Simulation summary

Crystal, Space group, Functional, Largest atom-resolved magnetic moment [μB], Js [T], abs((N_↑ − N_↓)/(N_↑ + N_↓)) at EF [%], Magnetic energy difference ΔE = E_other − EFM (lowest-energy other order) [meV per magnetic atom]
Mn2PN4, Fd-3m, r²SCAN, 2.19, 0.97, 82, 24
CoFeMoP, #121, PBE, 1.82, 0.50, 14, 9